Compound & Space group & Case & Method & Result \\
\hline
Mg$_{20}$SiAs$_{12}$ & Im$\bar{3}$, #204 & - & HSE06 hybrid DFT & formation energy per atom -0.5 eV per atom \\
Sr2MgCdSn4O12 & R3 & - & HSE06 hybrid DFT & formation energy per atom -2.0 eV per atom \\
Hg2TlAs2 & R-3m & - & rev-vdW-DF2 & mean atomic volume 27 Å^3/atom \\
NaZnInMoN4 & Pc & - & HSE06 hybrid DFT & calculated min. direct gap 2.98 eV; ρ 5.25 g/cm³; energy above the convex hull of competing phases 43 meV/atom \\
Al4Sb3Te & I-42m & - & r2SCAN meta-GGA & ρ 4.16 g/cm³; energy above the convex hull of competing phases 154 meV/atom; energy of cohesion 3.20 eV per atom; density of states at the Fermi energy 0.49 per eV per atom \\
Ca3Bi2Te6 & P2/m & - & r2SCAN+rVV10 & mean atomic volume 35 Å^3/atom \\
LaSiAs$_2$P & P2$_1$, #4 & - & r2SCAN0 & formation energy per atom -0.9 eV per atom \\
BaLa$_2$ZnTe$_5$ & I4/mcm, #140 & - & r2SCANh & calculated min. direct gap 1.00 eV; ρ 6.16 g/cm³; energy above the convex hull of competing phases 47 meV/atom \\
LiYB$_4$ & Cmmm, #65 & - & r2SCAN meta-GGA & calculated energy gap 0.0 eV \\
Tb2Fe3Al & P63/mmc & (10-12) surface & r2SCAN meta-GGA & WF 3.0 eV \\
LuBO$_3$ & P6$_3$/m, #176 & (10$\bar{1}$2) surface & r2SCAN meta-GGA & ionization energy 5.6 eV \\
VRu$_2$Rh$_8$Ir & Pmm2, #25 & - & r2SCAN meta-GGA & bulk modulus K 298 GPa \\